Computed values

When a single Ni atom adsorbed on Mg(0001) is calculated with r2SCAN+rVV10 (remark: this method missed its lab check on metal adatoms; one such structure, met by chance), the adsorption energy of the atom from vacuum, after it has incorporated into or reconstructed the surface is -4.267 eV.